Computed values

Ta2W2Se6TeS in Cm
functional: r2SCAN+D3(BJ)
remark: doubtful: the cell and its end members may not have kept one structure
E_mix (ref. TaWSe3Te and TaWSe3S, both Pm): 0.134 meV atom⁻¹